Computed values

With r2SCAN, we obtain for Fe5Co3 (I4/mmm) (remark: metallic, and in good metals electrons carry most of the heat) a bulk-to-shear modulus ratio of 1.71, a longitudinal speed of sound of 6.65 km/s, a shear wave velocity of 3.81 km/s, an average elastic wave velocity vm of 4.23 km/s, a ΘD of 560 K and a minimum lattice contribution to the thermal conductivity of 1.6 W/mK. Calculations on La6WO12 (R-3) with r²SCAN shifted to the HSE06 gap yield a real part of the refractive index at 589 nm with the electric field perpendicular to c of 2.11 and a refractive index for 589 nm light polarised parallel to the c-axis of 2.07.